[r2SCAN] HfIrRhIn in I-4m2: mean atomic volume = 17 A^3/atom
[PBEsol] BaPb4SnS6 in C2/m, No. 12: mean atomic volume = 26 A^3/atom
[HISS] Au2HgSiSe4 in I-42m: mean atomic volume = 25 A^3/atom
[HSE06] Al2NP in P3m1, No. 156, under 4.5 GPa: mean atomic volume = 14 A^3/atom
[PBEsol] B2Al3N3P2 in R3m: mean atomic volume = 11 A^3/atom
[rVV10] ZnGeSe3 in R-3, No. 148: mean atomic volume = 24 A^3/atom
[PBEsol] Cs2MgI4 in I4/mmm, No. 139: mean atomic volume = 45 A^3/atom
[r2SCAN+rVV10] MnSeTe in P3m1, No. 156: mean atomic volume = 23 A^3/atom
[PBEsol] Ti3NbC3N in Amm2: mean atomic volume = 10 A^3/atom
[PBEsol] MgCdHg4Te6 in P3m1, No. 156, +1% (0001) biaxial strain: mean atomic volume = 35 A^3/atom
[PBEsol] ZrSiP2 in Pm, No. 6: mean atomic volume = 16 A^3/atom
[PBEsol] HfSn3S8 in P2: mean atomic volume = 22 A^3/atom
[BLYP] SrIrO6I in P312, No. 149: mean atomic volume = 16 A^3/atom
[PET-OMAD-S (machine-learned potential)] Au2CdSiSe4 in I-42m, No. 121: mean atomic volume = 25 A^3/atom
[PBEsol] KGaTe2 in I-42d, No. 122: mean atomic volume = 35 A^3/atom
[PBEsol] Zn3Hg3Se5Te in P3m1: mean atomic volume = 26 A^3/atom
[PBEsol] Li5HF4 in R-3m, No. 166, +1% (0001) biaxial strain: mean atomic volume = 8 A^3/atom
[r2SCAN] Be3CdSe2Te2 in Fmm2, No. 42: mean atomic volume = 22 A^3/atom
[MACE-MPA-0 (machine-learned potential)] Cs3TaS2Se2 in Fmm2, No. 42: mean atomic volume = 40 A^3/atom
[vdW-DF-cx] YScCu2Ga2 in P-3m1, at 6 GPa: mean atomic volume = 17 A^3/atom
[r2SCAN+rVV10] Ta2CoAl3 in R-3m, No. 166: mean atomic volume = 14 A^3/atom
[PBEsol] Ge3Si in C2/m: mean atomic volume = 22 A^3/atom
[HSE12s] Ag2HgGeS2Se2 in Fmm2, No. 42: mean atomic volume = 25 A^3/atom
[PBEsol] Zr2Ti2PbAs in I4mm, No. 107: mean atomic volume = 19 A^3/atom